Computed values

- karrooite (magnesium dititanate), Cu-on-Ti substitution (CuTi), 8.33% Cu: PBEsol total spin magnetic moment of the cell 1 Bohr magnetons, maximum site-projected spin moment 0.404 Bohr magnetons
- CdAlAsS (space group R3m): HSE06 volume per atom 23.9 Å^3/atom
- AlIn4N5 (space group Cm), (010)-oriented surface, 6.9 Å film: HSE06 calculated band gap 1.52 eV
- BiSnInMg, (110)-oriented slab, about 7 Å thick (on the ordered crystal's own axes): r2SCAN electronic density of states near the Fermi level (within about 0.2 eV) 0.532 states/eV per atom
- LaMn7O12 (space group Im-3), neutral Mn vacancy (4-fold site), 40-atom cell, from the pure elements: r2SCAN defect formation enthalpy ΔHf 4.32 eV
- Ga3NAs2 (space group C2221), neutral N vacancy, 24-atom cell: r2SCAN mean outward displacement of first-shell atoms from the defect site -0.053 angstrom, largest displacement of a host atom 0.349 angstrom
- Ag3Zn4Al2 (space group C2/m), neutral Zn vacancy (next to 6 Ag, 2 Al and 4 Zn), 36-atom cell: LDA electronic density of states near the Fermi level (within about 0.4 eV) 0.310 states/eV per atom
- Cu2SrO2 (space group Fddd), Se-on-Cu substitution (SeCu), 1 in 12: PBEsol total spin magnetic moment of the cell 0.911 Bohr magnetons, maximum site-projected spin moment 0.150 Bohr magnetons